diamond cubic Si (Fd-3m), Au on Si's site next to interstitial Mn, charge 0, spin 2, about Cs symmetry, nucleus: Si with 4 Si at 2.32 to 2.43 Å and 1 Mn at 2.50 Å, 2.5 Å from the atom with the most spin by r2SCAN on HSE06 geometries (remark: sensitive to the k-mesh) => net spin within the atom's Voronoi cell 0.072 electrons
gaseous AlCl(SH), name: chloro(sulfanyl)aluminium by G0W0@ωB97X-D3(BJ)//ωB97X-D3(BJ) (remark: not checked against measurements) => binding energy of the occupied level numbered 1 from the HOMO, degenerate sets counted once 8.7 eV, binding energy of the occupied level numbered 2 from the HOMO, degenerate sets counted once 10.4 eV, binding energy of the occupied level numbered 3 from the HOMO, degenerate sets counted once 11.8 eV, binding energy of the occupied level numbered 4 from the HOMO, degenerate sets counted once 12.2 eV, binding energy of the occupied level numbered 5 from the HOMO, degenerate sets counted once 12.4 eV, binding energy of the occupied level numbered 6 from the HOMO, degenerate sets counted once 13.8 eV